Calculated properties

Calculations on a 4-atom Co cluster on bare Si(100), with buckled dimers (p(2×2)) (unreacted with the surface) with rev-vdW-DF2 (remark: the same calculation in r2SCAN+rVV10 missed its lab check; an atom lies within the surface; may include a change of the surface itself; the two forms lie at unlike depths, so it's no preference of shape; rests on an intact structure that is metastable against reacting with the surface; its magnetic state differs between methods; the flat form isn't level) yield a flat-lying to heaped or upright conversion energy of 2.39 eV.